According to r2SCAN+rVV10, the ligand transfer F* + Al(CH3)3 → CH3* + AlF(CH3)2, which hands CH3 to the added Hf atom (originally bonded to 6 F) on HfF4(100) with one added HfF4 unit (1.52 nm² cell) has a C-Hf separation at the saddle point (bond formed in the reaction) of 2.19 Å, an Al-F separation at the saddle point (bond formed in the reaction) of 2.86 Å, an aluminum-carbon distance in the transition-state geometry, for the bond that breaks of 3.46 Å, a fluorine-hafnium distance in the transition-state geometry, for the bond that breaks of 2.48 Å and a lower bound on the magnitude of the transition-state imaginary frequency of 36 cm⁻¹.
At the r2SCAN+rVV10 level, the ligand transfer F* + Si(CH3)4 → CH3* + SiF(CH3)3, which hands CH3 to a top Hf atom (originally bonded to 5 F and 3 O) on fluorinated (-111)-oriented slab of monoclinic HfO2 with 18.3 × 10¹⁴ fluorine atoms per cm² (simulation cell with a 1.31 nm² cross-section parallel to the surface) (remark: other bonds change too; the starting site has a lower form; the surface is metastable, as it has a lower form) shows a C-Hf separation at the saddle point (bond formed in the reaction) of 2.26 Å, a Si-F separation at the saddle point (bond formed in the reaction) of 2.35 Å, a silicon-carbon distance in the transition-state geometry, for the bond that breaks of 2.85 Å and a lower bound on the magnitude of the transition-state imaginary frequency of 109 cm⁻¹.